DFT results

[PBEsol on r2SCAN+rVV10 geometries] vacancy of oxygen at the 180-degree domain wall on (010) in polar orthorhombic (Pca21) HfO2, with the tetragonal pattern kept and the polar layers in register, at -2% biaxial strain across the polar axis, charge +2, defect at (0.25, 0.75, 0.25) of the non-polar parent's cell, 3-fold O site, one defect per 52 Å² of wall (remark: not checked against measurements; the two domains differ here, though by symmetry they shouldn't; the periodic cell distorts the wall's potential step; uncorrected for its images' field, which can attract the wall): magnitude of the defect energy difference between the two domains = 0.053 eV
[r2SCAN+rVV10 with HSE06 band edges] ordered Mg0.5Zn0.5Se (P-4m2), Pd(i) defect, atomically ordered alloy, growth limit most favourable to defect formation, palladium chemical potential of -0.18 eV measured from the element (remark: a lower state may be missing; the defect may not keep this charge in a larger cell; an unsure finite-size correction; not checked against measurements): formation energy (charge +3, Fermi level at VBM) = 0.83 eV
[DFT (r2SCAN)] IrSi (Pnma), suspended 1.05 nm diameter [010]-oriented nanowire, 20-atom Ir10Si10 repeat unit (remark: this method missed its lab check on elements' work functions; magnetic here, unlike the bulk, perhaps spuriously): work function = 4.70 eV
[optB86b-vdW on r2SCAN geometries] Mo3Si (Pm-3n), Ag impurity, chemical potentials bounded by the elemental phases or spontaneous vacancy formation, competing compounds not considered (remark: the same calculation in r2SCAN missed its lab check; this route is in doubt): equilibrium activation energy Q for diffusion via Mo vacancies in the Mo-rich limit, measured from its lowest-energy site = 5.56 eV, Q (V_Mo mechanism, equilibrium, Si-rich, from the most stable site) = 3.53 eV
[r2SCAN + T-matrix and Boltzmann transport] AlSb, Hf(Al) defect, 1×10²⁰ cm⁻³ of defects in the +1 charge state, neglecting phonon-carrier scattering (remark: this method missed its lab check on dopants that give free carriers; the defect's scattering is probably a little low): lattice thermal conductivity at 300 K with defect scattering from force-constant changes only = 27.0 W m⁻¹ K⁻¹
[DFT (r2SCAN)] near-interface V_O in a HfO2/SiO2/Si(001) heterostructure, 0.9 Å into the amorphous HfO2 from interface 3, the second interface of SiO2 with HfO2, at a site bonded to 2 Hf + 1 Si, Fermi level at the VBM of Si, against O2 molecules (remark: one site in one model; not checked against measurements): ΔH_f (q = +1) = 6.71 eV, ΔH_f (q = 0) = 6.22 eV
[optB88-vdW//rev-vdW-DF2] SiBrCl2* → SiCl2* + Br* on the Mo/Si-terminated (110) surface of tetragonal MoSi2 (remark: the same calculation in rev-vdW-DF2 missed its lab check): E_TS − E_IS, with the adsorbed reactant as initial state = 0.00 eV
[r2SCAN+rVV10] substrate-free ZrO2 film with a thickness of 6 cation layers, cut parallel to the (100) plane of the polar Pca21 crystal, polar axis c, 1×2 cell, bare, 2 Nd for Zr and 1 O vacancy per 51 Å² cell, dopants in the middle layers (remark: not checked against measurements; the doped film is only metastable; the k-mesh can miss a band edge; 4f levels left out): ionization energy of the surface with the higher vacuum level = 7.57 eV, ionisation potential referenced to the lower of the two faces' vacuum levels = 7.15 eV, electron affinity χ on the side with the higher vacuum level = 3.99 eV, EA (lower-vacuum-level face) = 3.57 eV, calculated band-gap energy (counting any surface states) = 3.59 eV
[r2SCAN+rVV10 on rev-vdW-DF2 geometries] bare β-Mo2N(001), ordered monolayer of the phosphonic acid C18H39O3P (R-PO(OH)2 → RPO3H* + ½ H2, R = octadecyl), 3.69 molecules per nm², 2 per cell (remark: not checked against measurements; r2SCAN+rVV10's magnetism here may be an artefact): work function of the surface without the monolayer = 3.80 eV
[PBE0-D3(BJ) on r2SCAN+rVV10 geometries] amorphous MgAl2O4, reaction Mg-O + HF → Mg-F + H-O of one molecule with one Mg-O bond, at one 2.32 Å bond picked as typical, with the attacked Mg bonded to 6 O, and the leaving O to 2 Al and 2 Mg at angles of 84°, 91° and 134° to the bond (remark: a learned potential made the glass; the molecule falls apart with no barrier): calculated E_g (supercell, Γ, product state) = 5.92 eV
[r2SCAN on r2SCAN+rVV10 geometries] Rh(111) (clean surface), surface Rh atom (bonded to 9 Rh, and to O of the adsorbate; 0.1 Å above the adsorbate-free surface's top heavy atom; one of 3 alike) beside intact adsorbed Ti(OMe)4, at a coverage of 1.01/nm²: ground-state q_Bader(Rh) = 0.15 e, Bader charge of Rh with the core hole (hole charge included) = 0.02 e, highest minus lowest initial-state Rh 3d5/2 core-level shift (CLS) among like atoms = 0.06 eV
[PBEsol ΔSCF on r2SCAN+rVV10 geometries] amorphous InGaZnO4 with 6.9 OH per nm², C atom (in C5H14NOSn; bonded to 3 H and N; one of 2 alike) of the adsorbed product of the step O-Sn(iPr)(NMe2)2* + H2O → O-Sn(iPr)(NMe2)(OH)* + HNMe2 (earlier: Sn(iPr)(NMe2)3 binds at O-H and loses NMe2 as HNMe2), coverage 0.86 per nm² (remark: not checked against measurements; one small patch, and a learned potential made the glass; the surface is metastable, as it has a lower form; the product may have lower forms): core-level C 1s binding-energy shift (relative to C bonded to 3 H and N in gaseous Sn(iPr)(NMe2)3) = -0.42 eV
[PW6B95-D3(BJ)//ωB97X-D3(BJ)] complex formed between Ta(CH3O)5 and NH2 prior to the gas-phase abstraction yielding Ta(CH3O)4(HCHO) and NH3, doublet spin state (remark: not checked against measurements): ΔH(298 K) relative to separated reactants = -57.9 kJ/mol
[r2SCAN ΔSCF on r2SCAN+rVV10 geometries] Pd(111) (clean surface), F atom (bonded to 3 Pd of the surface; one of 2 alike) of reacted F2 (split into 2 × F (on Pd)), at a coverage of 0.95/nm² (remark: its lab check passed, but had no case like this; other products may be lower): E_B(F 1s) (E_F = 0, calibrated to one experimental line) = 681.99 eV
[harmonic transition-state theory on RPBE//rev-vdW-DF2] bond-breaking step CH3OH* → CH2OH* + hydrogen adatom on iridium (111) with a preadsorbed PF3 density of 2.9 nm⁻², in-plane cell area 1.03 nm² (remark: any barrier to entering the layer is left out): log10 of the unblocked reaction probability per gas-surface encounter at 300 °C (no blocking by the layer) = -9.8
[RPBE//rev-vdW-DF2] N(CH3)2-covered Al-terminated NiAl(100), in-plane cell area 1.0 nm² (remark: not checked against measurements): adlayer formation energy per adsorbate at 1.0 nm⁻², from CH4(g), NH3(g) and H2(g) = 1.44 eV, adlayer formation energy per adsorbate at 2.0 nm⁻², from CH4(g), NH3(g) and H2(g) = 1.44 eV, adlayer formation energy per adsorbate at 3.0 nm⁻², from CH4(g), NH3(g) and H2(g) = 1.59 eV, adlayer formation energy per adsorbate at 4.0 nm⁻², from CH4(g), NH3(g) and H2(g) = 1.74 eV, adlayer formation energy per adsorbate at 5.0 nm⁻², from CH4(g), NH3(g) and H2(g) = 1.95 eV, adlayer formation energy per adsorbate at 6.0 nm⁻², from CH4(g), NH3(g) and H2(g) = 2.63 eV
[r2SCAN+rVV10] perovskite SrZrO3 with 1 Y and 1 Ta both substituting for Zr per 8 formula units, most stable configuration found, cell and ions fully relaxed, P-1 symmetry (remark: not checked against measurements): fraction of O character at the top of the valence band = 0.86, fraction of Y character at the top of the valence band = 0.10, CBM Zr fraction = 0.49, CBM Ta fraction = 0.39, CBM O fraction = 0.07, CBM Sr fraction = 0.05
[ωB97X-D3(BJ)] the transition state of the gas-phase protolysis IrCl(CO)3 + H2O2 → Ir(OOH)(CO)3 + HCl, singlet path: r_Ir–Cl (breaking bond) = 3.16 Å, MBO of the breaking Ir–Cl bond = 0.19, r_H–O (breaking bond) = 1.05 Å, MBO of the breaking H–O bond = 0.72, bond-forming Ir···O distance = 2.13 Å, Ir–O Mayer bond order (forming bond) = 0.45
[r2SCAN on r2SCAN+rVV10 geometries] amorphous SiO2 bearing 4.1 OH groups per square nanometer, surface O atom (bonded to Si, and to Al of the adsorbate; 0.6 Å below the adsorbate-free surface's top heavy atom; one of 2 alike) beside the adsorbed product of the step O-H* + O-AlBr2* → (O)2AlBr* + HBr (earlier: AlBr3 monomer binds at O-H and loses Br as HBr), at a coverage of 0.69/nm² (remark: one small patch, and a learned potential made the glass; the surface is metastable, as it has a lower form; the product may have lower forms): ground-state q_Bader(O) = -1.61 e, Bader charge of O with the core hole (hole charge included) = -0.89 e, highest minus lowest initial-state O 1s core-level shift (CLS) among like atoms = 0.19 eV
[hybrid DFT (HSE06)] N-on-O substitutional defect near the amorphous Al2O3/amorphous InGa3Zn2O8 heterointerface, mixed Al/Ga/Zn coordination (1/1/1), 0.2 Å inside a-InGa3Zn2O8 from interface 1 (remark: one site in one model; this method missed its lab check): Fermi contact coupling of 14N at the atom carrying the most spin, charge state +2 = 29.1 MHz
[DFT (r2SCAN)] In-Ga-Zn oxide (amorphous, 2:1:2 metal atomic ratio), In atom (bonded to 6 O; to 5 O without the defect; 3.82 Å from the defect) at interstitial H (charge -1; as a hydroxyl; nearest metals In at 2.6 Å, Zn at 2.6 Å, Zn at 2.6 Å, In at 2.7 Å and In at 2.8 Å) (remark: not checked against measurements; a learned potential made the glass; it may ionize in a larger cell; metals trap two of the electrons, and in HSE06 such forms are almost never as stable as charge +1; without the cell's charged background, about 0.2 eV higher per unit of positive charge; with the core hole its sign may differ): In 1s BE shift (initial state only) vs. mean In BE of the defect-free film = 0.19 eV, initial-state contribution to the In 1s binding energy shift, referenced to the same atom with no defect present = 0.05 eV
[r2SCAN+rVV10//rev-vdW-DF2] reaction Mo(PhMe)2* → Mo(cyclo[C(CH2)CHCHCHCHCH])(PhMe)* + H* on Mo(110) precovered with 9.1 H per nm², in-plane cell area 1.75 nm² (remark: the same calculation in rev-vdW-DF2 missed its lab check on clean surfaces' barriers): E_TS − E_IS, with the adsorbed reactant as initial state = 0.24 eV, change in apparent activation energy relative to the clean surface, both measured from the gas phase = 0.17 eV
[DFT (r2SCAN)] zircon-type ZrSiO4, B(Zr) defect: QTAIM charge of the B atom with the defect in the +3 charge state = 2.45 e, QTAIM charge of the B atom with the defect in the +2 charge state = 2.45 e, QTAIM charge of the B atom with the defect in the -1 charge state = 2.45 e
[PBE0-D3(BJ) on r2SCAN+rVV10 geometries] fluorosilicate glass (SiOF) with 7% F (modelled as Si36F8O68), reaction Si-F + H2S → Si-SH + HF of one molecule with one Si-F bond, at one 1.58 Å bond picked as typical, with the attacked Si bonded to F at 1.58, O at 1.60, O at 1.62 and O at 1.62 Å, and the leaving F to 1 Si (remark: not checked against measurements; the glass is a bond-switching model): initial-state energy (molecule next to the bond) referenced to the free gas and the bare glass = -0.45 eV
[rev-vdW-DF2] bare RuO2(110), ordered monolayer of the phosphonic acid C12H27O3P (R-PO(OH)2 → RPO3H* + H*, R = dodecyl, H* on a surface anion) (remark: this kind of calculation missed its lab check; r2SCAN+rVV10's magnetism here may be an artefact; at one density or more, not every molecule is bonded to the surface; at one density or more, protons moved, so the layer isn't quite the equation's product; at one density or more, without spin, though the layer may be magnetic; at one density or more, a proton has passed between the heads, so the equation gives their average form): most stable coverage by energy per molecule (among 2.55, 3.4 and 5.1) = 2.55 molecules/nm²
[optB88-vdW//rev-vdW-DF2] the reaction Al(CH3CH(CH2)CH3)3Cl* → Al(CH3CH(CH2)CH3)2Cl* + CH3CH(CH2)CH3* on Al/Cu-terminated η2-CuAl(001) (axes b < c < a) (remark: this method puts whole depositions too far uphill): energy change of the surface reaction, each species adsorbed on its own = -0.82 eV
[DD-PBE0 on HSE06 geometries] m-ZrO2, Sc(Zr)–Cl(O) pair, charge -1, spin 1/2, on the O site with 3 Zr at a mean 2.09 Å, about C1 symmetry, nucleus: Zr with 6 O at 2.11 to 2.28 Å and 1 Cl at 2.44 Å, with the most spin (remark: not checked against measurements): ⁹¹Zr nuclear quadrupole coupling constant (NQCC) = -20.9 MHz
[DFT (r2SCAN)] Nb (Im-3m), H_i-N_i defect pair, 108-site supercell, pair separation 3.74 Å, 1 common host neighbor, H coordinated by 4 Nb and N by 6 Nb: V_rel(pair) − ΣV_rel(isolated defects) = -0.1 Å³, maximum displacement d_max of the host atoms = 0.40 Å, partial charge on hydrogen from Bader analysis = -0.68 e, nearest H–Nb separation = 1.91 Å, partial charge on nitrogen from Bader analysis = -1.71 e, nearest N–Nb separation = 2.04 Å
[HSE06-D3(BJ)//r2SCAN+rVV10] α-AlF3(01-12), five-coordinated site, ligand transfer F* + AlCl(CH3)2 → Cl* + AlF(CH3)2, which hands Cl to a top Al atom (originally bonded to 5 F), surface area of 1.92 nm² per cell (remark: not checked against measurements; the ligand ends on another atom): ΔE_rxn (separated reactants → separated products) = 0.10 eV
[r2SCAN+rVV10//rev-vdW-DF2] I abstraction from adsorbed SiI3OC(CH3)(CHC(CH3)(O)), giving SiI2OC(CH3)(CHC(CH3)(O))* + I*, on Co/Si-terminated CoSi2(110) (remark: the same calculation in rev-vdW-DF2 missed its lab check; the saddle has no imaginary mode on a rigid slab): energy of the activated complex relative to the reactant in the gas phase = -2.17 eV
[r2SCAN+rVV10] diamond(111) with one C–H bond at each surface C atom, band of the antisymmetric Si-C stretch of CH3 bonded to Si (2 modes per cell) at the reacting site after the step C-H* + SiMe3(NMe2) → C-SiMe3* + HNMe2, in-plane cell area of 0.9 nm² (remark: the product may have lower forms): intensity-weighted band centre (harmonic) = 661 cm⁻¹, harmonic frequency of the deuterated isotopologue (D replacing H) = 553 cm⁻¹
[DFT (r2SCAN)] amorphous In-Zn-O with In:Zn = 1:1, O atom (bonded to 3 In and 1 Zn; 3.44 Å from the defect) at an O vacancy (charge +2; the missing O was bonded to 4 In; nearest metals In at 2.2 Å, In at 2.3 Å, In at 2.4 Å, In at 2.8 Å and Zn at 3.2 Å) (remark: such values missed their lab check; a learned potential made the glass; the sign means little, as η is near 1): ¹⁷O quadrupolar coupling constant C_Q = 2.00 MHz, quadrupolar asymmetry = 0.98